{"compound": "C₆ILi₂", "space_group": "No. 160", "method": "r2SCANh", "magnetic moment [μB/atom]": 0.0}
{"compound": "Li₂SeTeZn", "space_group": "No. 160", "method": "r²SCAN", "magnetic moment [μB/atom]": 0.0}
{"compound": "perovskite H₃PdSr", "method": "r²SCAN", "magnetic moment [μB/atom]": 0.0}
{"compound": "LiSrH2Br", "space_group": "P4/nmm", "method": "PBEsol", "magnetic moment [μB/atom]": 0.0}
{"compound": "HgTaS2", "space_group": "Pbcm", "method": "rev-vdW-DF2", "magnetic moment [μB/atom]": 0.0}
{"compound": "Hf₃Pt₃Sb₂Zn", "space_group": "No. 44", "method": "HSE06", "magnetic moment [μB/atom]": 0.0}
{"compound": "B₂Hf₂In", "space_group": "No. 187", "method": "r²SCAN", "magnetic moment [μB/atom]": 0.0}
{"compound": "CdHgLi₂Sb₂", "space_group": "No. 115", "method": "r2SCANh", "magnetic moment [μB/atom]": 0.0}
{"compound": "BrILi₂", "space_group": "No. 99", "method": "r2SCAN+D4", "magnetic moment [μB/atom]": 0.0}
{"compound": "Hg₄S₆Si", "space_group": "No. 9", "method": "r2SCAN+rVV10", "magnetic moment [μB/atom]": 0.0}
{"compound": "In₃Pd₂Pt₄Y₃", "space_group": "No. 164", "method": "PBEsol", "magnetic moment [μB/atom]": 0.0}
{"compound": "Nowotny–Juza AsCdLi", "method": "r2SCAN+rVV10", "magnetic moment [μB/atom]": 0.0}
{"compound": "CsSb2Br5Cl2", "space_group": "Fmm2", "method": "r2SCAN+rVV10", "magnetic moment [μB/atom]": 0.0}
{"compound": "P₄RuTc₂", "space_group": "No. 12", "method": "r²SCAN", "magnetic moment [μB/atom]": 0.0}
{"compound": "RbRuP", "space_group": "P4/nmm", "method": "vdW-DF3-opt2", "magnetic moment [μB/atom]": 0.0}
{"compound": "N₂ThZn", "space_group": "No. 36", "method": "r2SCAN+rVV10", "magnetic moment [μB/atom]": 0.0}
{"compound": "ScCrB4", "space_group": "Cmmm", "method": "PBE", "magnetic moment [μB/atom]": 0.0}
{"compound": "Ge₂MgO₈Sr₃", "space_group": "No. 164", "method": "r²SCAN", "magnetic moment [μB/atom]": 0.0}
{"compound": "Br₃OW", "space_group": "No. 71", "method": "r2SCAN+rVV10", "magnetic moment [μB/atom]": 0.0}
{"compound": "BH₄K", "space_group": "No. 156", "method": "r²SCAN", "magnetic moment [μB/atom]": 0.0}
{"compound": "Cs₂GaO₆Re", "space_group": "No. 2", "method": "r²SCAN", "magnetic moment [μB/atom]": 0.0}
{"compound": "FNTh", "space_group": "No. 129", "method": "r2SCAN+rVV10", "magnetic moment [μB/atom]": 0.0}
{"compound": "tetragonal AlH₄Na", "method": "r²SCAN", "magnetic moment [μB/atom]": 0.0}
{"compound": "MoSe₄Tl₂", "space_group": "No. 121", "method": "r²SCAN", "magnetic moment [μB/atom]": 0.0}